Computed values

## PdPt3GeSi3 (space group #6), substitutional As impurity at the Si site (next to 2 Pd, 4 Pt and 2 Si), with 8.33% arsenic and +1.5% equibiaxial strain parallel to (100) in the ordered crystal's frame
DFT-PBEsol results
unit cell dimension a: 5.567 Å
lattice constant b: 3.643 Å
c lattice constant: 6.086 Å
average of the 8 shortest interatomic distances from the doping site: 2.667 Å
ΔV_atom/V_atom: 0.581 %

## AlGaIn2SbAs3 (space group #8)
DFT-PBE results
enthalpy of mixing ΔH_mix from the Cm end members In2GaAlSb4 and In2GaAlAs4: 31.23 meV/atom

## Bi2Sb2SeS5, 2D slab
PET-OMAD-S (machine-learned potential) results
maximum phonon frequency at Γ (simulation cell): 274.3 cm⁻¹

## (10-10) α-GaN surface, 5.6 Å thick film
PBE+D3(BJ) results
ionization energy: 5.7 eV
experiment: GaN (P63mc): ionisation energy 7.5 eV (p-type; sum of electron affinity and band gap)

## Ge4H, 2D slab, F substituted for the outermost H atoms
DFT-PBEsol results
ionization energy: 7.1 eV

## (010) Co2Pd3CrO6 surface (space group #12), 12.8 Å thick film
DFT (LDA) results
remark: doubtful: it includes the strain energy of another functional's geometry
specific surface energy: 1.9 J m-2

## Fe2MoNi2 (space group C2/m)
EAM (force field) results
polycrystalline transverse sound velocity: 2.614 km s⁻¹
ΘD (elastic): 375.8 K

## (11-20) Ga2Y surface (space group #191), 10.6 Å thick film
DFT-PBEsol results
remark: doubtful
DOS near EF (about ±0.2 eV): 0.717 states/eV per atom